Calculated properties

Task: estimate the r2SCAN+rVV10 result for P-6m2 MoP(10-10) on P63mc CdSe(11-20) (remark: this method failed a lab check: work of separation).
Answer: work of interfacial separation 0.50 J/m^2

Q: What does r2SCAN+rVV10 give for MgB4(100) with a Mo2N(100) overlayer (remark: this method failed a lab check: work of separation)?
A: The work of interfacial separation is 2.12 J/m^2.